{"formula": "chalcopyrite-type zinc tin antimonide", "case": "(110) surface, film 6.7 angstroms in thickness", "xc": "PBEsol", "work function Φ [eV]": 4.7}